crystal & system & functional & remark & result \\
\hline
Me2NNH2 adsorbed on α-cristobalite SiO2(101) with 4.9 single silanols per nm² & associative (non-dissociative) adsorption at 0.61 nm⁻² & r2SCAN+rVV10 & - & surface distortion energy 0.31 eV; molecular deformation energy on adsorption 0.02 eV; adsorbate-slab interaction energy, excluding deformation energies -1.35 eV; nonlocal dispersion component of E$_{ads}$ -0.18 eV \\
SiMe3(NMe2) adsorbed on aminated monoclinic HfO2(001), with 3.8 bridging NH2 and 3.8 bridging OH per nm² & associative (non-dissociative) adsorption at 0.95 nm⁻² & r2SCAN+rVV10 & the surface is metastable, as it has a lower form & surface distortion energy 0.01 eV; molecular deformation energy on adsorption 0.02 eV; adsorbate-slab interaction energy, excluding deformation energies -0.74 eV; nonlocal dispersion component of E$_{ads}$ -0.45 eV \\
OH adsorbed on Si(100)-(2×1), with one NH2 and one H on each dimer, and every NH2 on the same side of the row & coverage 0.85 per nm², intact & r2SCAN+rVV10 & a bond of the surface opens & surface distortion energy 2.04 eV; molecular deformation energy on adsorption 0.01 eV; adsorbate-slab interaction energy, excluding deformation energies -4.98 eV; nonlocal dispersion component of E$_{ads}$ -0.11 eV; zero-point energy change upon adsorption (ΔZPE) 0.14 eV; highest harmonic vibrational frequency of the adsorbate 3055 cm^-1 \\
AlMe2Cl adsorbed on bare amorphous Al2O3 & associative (non-dissociative) adsorption at 0.90 nm⁻² & r2SCAN+rVV10 & one small patch, and a learned potential made the glass; at best metastable, as a reacted form is lower in r2SCAN+rVV10 & surface distortion energy 0.67 eV; molecular deformation energy on adsorption 0.82 eV; adsorbate-slab interaction energy, excluding deformation energies -4.33 eV; nonlocal dispersion component of E$_{ads}$ -0.27 eV \\